[HSE06] CaHfCu4Al2 [P-6m2], neutral Hf vacancy, 32-atom cell: average DOS within approximately ±0.4 eV of the Fermi level = 0.352 states/eV per atom
[r2SCAN+D3(BJ)] TaW3S4Se4 [Pmm2]: average DOS within approximately ±0.4 eV of the Fermi level = 0.266 states/eV per atom
[PBEsol] Co4N [Pm-3m], Ni substituting for Co (12-fold site), 1 in 32: average DOS within approximately ±0.4 eV of the Fermi level = 1.194 states/eV per atom, degree of spin polarisation around E_F = -68.30 %, total spin magnetic moment of the cell = 48.06 μB, largest atomic spin magnetic moment = 1.942 μB
[r2SCAN] AlPtRh2 [I-4m2, tetragonal], neutral Rh monovacancy (VRh) (site 2 of 2), 32-atom cell: average DOS within approximately ±0.4 eV of the Fermi level = 0.852 states/eV per atom
[HSE06] Sn3Si3CGe5 [Cm, monoclinic]: average DOS within approximately ±0.4 eV of the Fermi level = 0.018 states/eV per atom
[LDA] Ga2V5Si [I4/mcm, tetragonal]: average DOS within approximately ±0.4 eV of the Fermi level = 0.640 states/eV per atom
[HSE12s] TiHf6N7 [R-3, rhombohedral], neutral N monovacancy (VN) (next to 6 Hf), 28-atom cell: average DOS within approximately ±0.4 eV of the Fermi level = 0.297 states/eV per atom
[r2SCAN+SOC] MoNbTa3S10 [Cm, monoclinic], substitutional Se on the S site (SeS) (site 7 of 10), 1 in 30 (remark: doubtful: the average over energy may be far from the value at the Fermi level itself, and can even change the other way): average DOS within approximately ±0.4 eV of the Fermi level = 0.502 states/eV per atom
[HSE06] Ga6NAs4Sb [Cm, monoclinic], neutral H at an interstitial site (H_i), 36-atom cell: average DOS within approximately ±0.4 eV of the Fermi level = 0.069 states/eV per atom
[r2SCAN] MgBa8 [I4/mmm, tetragonal]: average DOS within approximately ±0.4 eV of the Fermi level = 1.371 states/eV per atom
[rev-vdW-DF2] WAl12 [Im-3], Si substituting for W, 1 in 4: average DOS within approximately ±0.4 eV of the Fermi level = 0.328 states/eV per atom
[PBEsol] TaNb2C3 [C2/m], O substituting for C (site 1 of 2), 1 in 18: average DOS within approximately ±0.4 eV of the Fermi level = 0.342 states/eV per atom
[MVS] corundum-type Ti2O3 [R-3c]: average DOS within approximately ±0.4 eV of the Fermi level = 0.553 states/eV per atom
[PBEsol+SOC] AlB2-type zirconium diboride, substitutional Fe on the Zr site (FeZr), 1 in 8: average DOS within approximately ±0.4 eV of the Fermi level = 0.190 states/eV per atom, total spin magnetic moment of the cell = 3.091 μB, largest atomic spin magnetic moment = 2.680 μB, magnitude of the largest atomic orbital magnetic moment = 0.074 μB
[r2SCAN] RuWHfC [P-6m2, hexagonal]: average DOS within approximately ±0.4 eV of the Fermi level = 0.498 states/eV per atom
[LDA] Cu3AuPd2 [P4/mmm, tetragonal], substitutional Pt on the Pd site (PtPd), 1 in 8: average DOS within approximately ±0.4 eV of the Fermi level = 0.396 states/eV per atom
[HSE06] AlCo6Ta [P-6m2, hexagonal], neutral antisite Ta on the Co sublattice (TaCo) (site 2 of 2), 24-atom cell: average DOS within approximately ±0.4 eV of the Fermi level = 0.269 states/eV per atom, degree of spin polarisation around E_F = -4.30 %, total spin magnetic moment of the cell = 22.05 μB, largest atomic spin magnetic moment = 1.778 μB
[r2SCAN-L] GaCuZr [F-43m, cubic]: average DOS within approximately ±0.4 eV of the Fermi level = 0.222 states/eV per atom
[r2SCAN+SOC] Zn2MgSr5 [Fmmm, orthorhombic], neutral Mg monovacancy (VMg), 32-atom cell: average DOS within approximately ±0.4 eV of the Fermi level = 1.058 states/eV per atom
[HSE06] Sr2PtCu3As4 [P-4m2], Pb substituting for As (site 2 of 3), 6.25% Pb: average DOS within approximately ±0.4 eV of the Fermi level = 0.306 states/eV per atom
[MGGAC] Np3Se4 [I-43d, cubic]: average DOS within approximately ±0.4 eV of the Fermi level = 0.387 states/eV per atom, degree of spin polarisation around E_F = 48.13 %, largest atomic spin magnetic moment = 4.088 μB
[SOGGA11] Ta4CoNi [Cmme]: average DOS within approximately ±0.4 eV of the Fermi level = 0.925 states/eV per atom
[PBEsol] Y2SnN [P63/mmc], C substituting for N, 1 in 8: average DOS within approximately ±0.4 eV of the Fermi level = 0.349 states/eV per atom
[LDA] Zr4CN2O [Cmmm, orthorhombic]: average DOS within approximately ±0.4 eV of the Fermi level = 0.287 states/eV per atom
[optB88-vdW] NiCa6As2 [P-62m, hexagonal], neutral As monovacancy (VAs), 27-atom cell: average DOS within approximately ±0.4 eV of the Fermi level = 0.541 states/eV per atom
[PBEsol] SnPd6Ba2Sb [C2/m, monoclinic], neutral Ba monovacancy (VBa), 30-atom cell: average DOS within approximately ±0.4 eV of the Fermi level = 0.447 states/eV per atom
[r2SCAN+D3(BJ)-ATM] ScV3B8 [P6/mmm], neutral B vacancy (site 1 of 2), 48-atom cell: average DOS within approximately ±0.4 eV of the Fermi level = 0.294 states/eV per atom
[LDA] RhPt3Cu12 [P4/mmm]: average DOS within approximately ±0.4 eV of the Fermi level = 0.608 states/eV per atom
[HSE06] RhPdIn2 [P4/mmm], neutral Pd-on-Rh antisite, 32-atom cell: average DOS within approximately ±0.4 eV of the Fermi level = 0.352 states/eV per atom
[HSE06] Ta3NbTi2C6 [P3m1], Sc substituting for Ti (site 1 of 2), 1 in 8: average DOS within approximately ±0.4 eV of the Fermi level = 0.254 states/eV per atom
[r2SCAN+SOC] SnGe14C [P3m1]: average DOS within approximately ±0.4 eV of the Fermi level = 0.072 states/eV per atom
[r2SCAN] AlTi2O5 [Cmcm, orthorhombic]: average DOS within approximately ±0.4 eV of the Fermi level = 0.402 states/eV per atom